We ran PET-OMat-S (machine-learned potential) on Ta substituting for Ca in CaIn2Bi2 (P63/mmc) (1 in 6) and found that its substitution energy is 4.36 eV.

When the (100) surface of Li2AcBS4 (I-42m) (12.6 Å film) is calculated with r²SCAN+D3(BJ)-ATM, the electron affinity is 3.86 eV.

When a neutral indium antisite on the zinc site (site 3 of 3) in InZn12 (C2/m) (26-atom cell, In-rich growth conditions) is calculated with DFT (r2SCAN), the formation energy is 0.28 eV.

We ran hybrid DFT (HSE06) on Ni4W (C2/m) and found that its density of states within about 0.4 eV of the Fermi level is 0.524 states/eV per atom.

We ran hybrid DFT (HSE06) on W12V13Ti2 (I4/mmm) (closely spaced dopants) and found that its density of states within about 0.4 eV of the Fermi level is 0.880 states/eV per atom.

We ran DFT (r2SCAN) on Mn substituting for Fe in FeCo5 (P-62m) (1 in 6) and found that its lattice constant a is 4.282 Å, its lattice constant c is 4.104 Å, its mean distance from the doped site to its 12 nearest neighbours is 2.520 Å and its change in volume per atom is 0.619 %.

We ran SevenNet-l3i5 (machine-learned potential) on a sodium atom occupying a tantalum lattice site in wolframite-type gallium tantalate (1 out of 8) and found that its substitution energy is 12.02 eV.

When Na2KP (Fm-3m) is calculated with DFT (PBEsol), the mean electron effective mass is 0.12 m_e.

When Al3CuCo2(110) (P4/mmm) (d_slab = 10.0 Å) is calculated with MACE-MPA-0 (machine-learned potential), the surface energy is 1.68 J/m2.

When a sheet of BiTe2 (C2/m) (1 layer) is calculated with MACE-MPA-0+D3(BJ) (machine-learned potential), the formation energy is 0.09 eV/atom.

When AgSr8(001) (I4/mmm) (d_slab = 8.8 Å) is calculated with DFT (r2SCAN), the calculated band gap is 0.00 eV.

We ran DFT (r2SCAN) on a carbon atom occupying a nitrogen lattice site (site 1 of 5) in Al5InN5As (P3m1) (1 out of 15) (remark: doubtful) and found that its substitution energy is 1.96 eV.

We ran DFT (r2SCAN) on BiAg2Mg2Sb (Imma) and found that its mean distance from Sb to its 9 nearest neighbours is 3.034 Å.

We ran hybrid DFT (HSE06) on a (110) thin film of Hf3SiN (~10 Å thick, indexed on the ordered crystal's axes) and found that its density of states within about 0.2 eV of the Fermi level is 0.405 states/eV per atom.

When VAg2BaSeS3 (P1) is calculated with SevenNet-l3i5 (machine-learned potential), the shear modulus (Hill average) is 10.98 GPa, the Young's modulus (Hill average) is 28.79 GPa, the highest zone-centre vibration of the computed cell is 403.4 cm⁻¹, the Poisson's ratio (Hill average) is 0.311, the longitudinal speed of sound in a polycrystal is 2.917 km/s and the transverse speed of sound in a polycrystal is 1.527 km/s.

When Sn2CuAg8 (C2/m) is calculated with WC (remark: doubtful: it includes the strain energy of another functional's geometry), the formation energy is 0.01 eV/atom.

We ran rMS-RPBEl on PtFe2 (Fd-3m) and found that its density of states within about 0.4 eV of the Fermi level is 0.590 states/eV per atom, its spin polarisation near the Fermi level is -25.72 % and its largest spin moment on one atom is 2.759 μB.

When a neutral germanium vacancy (8-fold site) in Sc4Y2Ge3O2 (I4/mmm) (simulation box of 33 atoms) is calculated with DFT (r2SCAN), the density of states within about 0.4 eV of the Fermi level is 0.605 states/eV per atom.

When NbVO4 (C2/c) is calculated with HSE12, the net magnetic moment is 0.33 μB/atom.

We ran DFT (r2SCAN) on a cadmium atom occupying a mercury lattice site (site 3 of 4) in Hg4Mg2Se3Te3 (P1) (1 out of 12) and found that its calculated gap between filled and empty levels is 0.194 eV.

We ran SCAN+rVV10 on a bismuth atom occupying a tellurium lattice site (site 2 of 3) in Zn3SeTe2 (Pmm2) (1 out of 8) (remark: doubtful) and found that its net spin moment of the cell is 0.054 μB and its largest spin moment on one atom is 0.010 μB.

When a germanium atom occupying an indium lattice site in In2Y6N (Fm-3m) (1 out of 8) is calculated with r²SCAN+SOC, the density of states within about 0.4 eV of the Fermi level is 0.764 states/eV per atom.

We ran DFT (PBEsol) on double perovskite OsYBa2O6(110) (d_slab = 5.9 Å) (remark: not the ground state) and found that its work function is 2.96 eV.

We ran hybrid DFT (HSE06) on Pt2LaGe(100) (Cmcm) (d_slab = 10.2 Å) and found that its calculated band gap is 0.00 eV.